DFT-r2SCAN predicts that orthorhombic Mo3MnB3 (space group Cmcm, orthorhombic) has a DOS at the Fermi level of 0.41 per eV per atom.

DFT-r2SCAN gives tetragonal La4Ag3Au (space group P4/mmm, tetragonal) a number of electrons in occupied 5d states per Au atom of 9.5 and a centre of gravity of the occupied Au 5d states with respect to the Fermi energy of -4.88 eV.

DFT-r2SCAN predicts that orthorhombic Hf3Bi (space group Cmcm, orthorhombic) has a number of electrons in occupied 5d states per Hf atom of 3.1, a centre of gravity of the occupied Hf 5d states with respect to the Fermi energy of -1.66 eV, a number of electrons in occupied 6s states per Bi atom of 1.6, a centre of gravity of the occupied Bi 6s states with respect to the Fermi energy of -11.81 eV, a number of electrons in occupied 6p states per Bi atom of 3.5 and a centre of gravity of the occupied Bi 6p states with respect to the Fermi energy of -3.64 eV.

DFT-r2SCAN predicts that tetragonal Mg4CuIn3 (space group P4/mmm, tetragonal) has a number of electrons in occupied 3d states per Cu atom of 9.9, a centre of gravity of the occupied Cu 3d states with respect to the Fermi energy of -3.26 eV, a number of electrons in occupied 5s states per In atom of 1.4, a centre of gravity of the occupied In 5s states with respect to the Fermi energy of -5.48 eV, a number of electrons in occupied 5p states per In atom of 2.8 and a centre of gravity of the occupied In 5p states with respect to the Fermi energy of -3.07 eV.

DFT-HSE06 predicts that orthorhombic K2Ba3Br8 (space group Cmmm, orthorhombic) has a calculated smallest valence-to-conduction band separation at the same k-point of 5.16 eV and a calculated fundamental gap including spin–orbit effects of 5.12 eV.

r2SCAN+rVV10 predicts that Rb2CePmS4 (space group P2/m) has an electron effective mass mn* (density of states) of 0.76 m₀, a conduction-band effective DOS at 300 K of 1.7e+19 cm^-3, a CB1–CB2 separation within the CBM spin channel of 0.02 eV, an energy of the opposite-spin conduction band minimum above the CBM of 0.06 eV, a density of states effective mass of holes of 14 m₀ and a NV (300 K) of 1.4e+21 cm^-3.

DFT-r2SCAN gives tetragonal K4Al2Nb11O20F (space group I4/mmm, tetragonal) a CBM effective mass of 4.10 m₀.

DFT-r2SCAN gives orthorhombic Y3RhPd2InSn2 (space group Amm2, orthorhombic) a number of electrons in occupied 4d states per Y atom of 2.0, a centre of gravity of the occupied Y 4d states with respect to the Fermi energy of -2.33 eV, a number of electrons in occupied 4d states per Rh atom of 8.5, a centre of gravity of the occupied Rh 4d states with respect to the Fermi energy of -2.36 eV, a number of electrons in occupied 4d states per Pd atom of 9.3 and a centre of gravity of the occupied Pd 4d states with respect to the Fermi energy of -3.38 eV.

r2SCAN+U gives triclinic ferrous dithionate (FeS2O6) (space group P-1, triclinic) a largest sphere-integrated spin magnetic moment of 3.47 μ_B.

DFT-r2SCAN gives Ca3Mg (space group P4/mmm) an electric field gradient (EFG) Vzz at magnesium nuclei of 0.11 ×10²¹ V/m², an EFG asymmetry (Mg) of 0.00, a Mg quadrupolar coupling magnitude of 0.518 MHz and a maximum magnesium nuclear quadrupole resonance (NQR) frequency of 0.156 MHz.

DFT-r2SCAN predicts that orthorhombic Sc4BCl6 (space group Pbam, orthorhombic) has an avg. Bader vol. (Sc) of 10.6 Å3, an avg. Bader vol. (B) of 21.6 Å3 and an avg. Bader vol. (Cl) of 29.0 Å3.

r2SCAN+rVV10 gives monoclinic RbCeBeSe3 (space group P21/m, monoclinic) a CBM effective mass of 28.00 m₀.

DFT-r2SCAN predicts that Ba2CuAu3Sn4 (space group P-4m2) has a reflection dip wavelength λ_dip of 470 nm and a reflectance at the dip minimum of 46 %.

DFT-HSE06 gives triclinic Mn4(PO4)3 (space group P-1, triclinic) a largest sphere-integrated Mn moment magnitude of 4.15 μ_B.

DFT-r2SCAN gives orthorhombic HfIrAl (space group Pnma, orthorhombic) an Im ε_inter at ħω = 3 eV of 19 and an Im ε_inter at ħω = 5 eV of 10.

DFT-r2SCAN predicts that rhombohedral Ag2NiCr3Se8 (space group R-3m, rhombohedral) has a ρλ product along the least favorable axis of 41.8 ×10⁻¹⁶ Ω m² and a spin polarization of the current of 44 %.